Computed values

We ran DFT-r2SCAN on Na2PdH4 (P42/mnm) and found that its formation energy per atom is -0.31 eV atom⁻¹. We ran DFT-r2SCAN on KBa11Ru3OsH24O3F (Pm) and found that its formation energy per atom is -1.01 eV atom⁻¹. When Ge6S7 (Cmcm) is calculated with r2SCAN+D4, the formation energy per atom is -0.29 eV atom⁻¹. We ran r2SCAN+U on KHf2V3O12 (R-3c) and found that its formation energy per atom is -2.92 eV atom⁻¹. We ran r2SCAN+rVV10 on InSe (Pnma) and found that its formation energy per atom is -0.64 eV atom⁻¹. As measured, InSe (phase not stated) has a formation enthalpy of -118 kJ/mol (powder, 298.15 K, uncertainty 13 kJ/mol, auxiliary data not documented, oxygen combustion calorimetry). When AlAsO4 (I41md) is calculated with DFT-r2SCAN, the formation energy per atom is -2.15 eV atom⁻¹. In the lab, AlAsO4 (P3121) shows a formation enthalpy of -1431.1 kJ/mol (298.15 K). We ran DFT-HSE06 on BeSiN2 (P-4m2) and found that its formation energy per atom is -1.30 eV atom⁻¹. When HfWTe (P4/nmm) is calculated with DFT-r2SCAN, the formation energy per atom is -0.03 eV atom⁻¹. We ran r2SCAN+rVV10 on C22H3 (P-1) and found that its formation energy per atom is 0.00 eV atom⁻¹. When YTh3C2As2 (C2) is calculated with DFT-r2SCAN, the formation energy per atom is -0.91 eV atom⁻¹. When NaCuSn2Te2Se (P63mc) is calculated with HSEsol, the formation energy per atom is -0.46 eV atom⁻¹. When MgBeTe2 (Pna21) is calculated with DFT-HSE06, the formation energy per atom is -0.73 eV atom⁻¹. When BeAl2Te4 (Amm2) is calculated with r2SCAN+rVV10, the formation energy per atom is -0.42 eV atom⁻¹. We ran DFT-r2SCAN on TlBaVO4 (Pnma) and found that its formation energy per atom is -2.59 eV atom⁻¹. We ran r2SCAN+rVV10 on SrCuAsH (P4/nmm) and found that its formation energy per atom is -0.65 eV atom⁻¹. We ran r2SCAN+rVV10 on Li15Mg9Pd11AgSn12 (P3m1) and found that its formation energy per atom is -0.56 eV atom⁻¹. We ran DFT-HSE06 on PbTh7O16 (Fm-3m) and found that its formation energy per atom is -3.56 eV atom⁻¹. We ran r2SCANh on LiGaSi2As4 (I-4) and found that its formation energy per atom is -0.34 eV atom⁻¹. We ran DFT-r2SCAN on SmNiB4 (Cmmm) and found that its formation energy per atom is -0.58 eV atom⁻¹. We ran DFT-r2SCAN on CaRe2O8 (P-3) and found that its formation energy per atom is -2.17 eV atom⁻¹. We ran DFT-PBEsol on BaAl2Si2 (I4/mmm) and found that its formation energy per atom is -0.34 eV atom⁻¹. We ran DFT-r2SCAN on La2ScCu3Sb4 (I-42d) and found that its formation energy per atom is -0.81 eV atom⁻¹. We ran DFT-r2SCAN on ordered In0.25Ga0.75N (Cmc21) and found that its formation energy per atom is -0.46 eV atom⁻¹. When ReRu2Al3Ge2 (P4mm) is calculated with DFT-r2SCAN, the formation energy per atom is -0.47 eV atom⁻¹. We ran DFT-r2SCAN on Mg4Ti5N9 (C2/m) and found that its formation energy per atom is -1.61 eV atom⁻¹. We ran DFT-r2SCAN on LiNi12O13 (C2/m) and found that its formation energy per atom is -1.22 eV atom⁻¹. When ordered Hf0.5Zr2.5N2 (C2/m) is calculated with DFT-r2SCAN, the formation energy per atom is -1.56 eV atom⁻¹. We ran DFT-r2SCAN on LuCuMgTe3 (R3m) and found that its formation energy per atom is -0.97 eV atom⁻¹. When CaPt3O7 (R-3) is calculated with DFT-r2SCAN, the formation energy per atom is -1.09 eV atom⁻¹. We ran DFT-r2SCAN on Mg3B3C3Bi (R3) and found that its formation energy per atom is -0.10 eV atom⁻¹. We ran DFT-r2SCAN on Zr5NbN6 (P-3m1) (no spin) and found that its formation energy per atom is -1.80 eV atom⁻¹. When Cu4Al4Si7P12Se4 (P-4) is calculated with DFT-HSE06, the formation energy per atom is -0.46 eV atom⁻¹.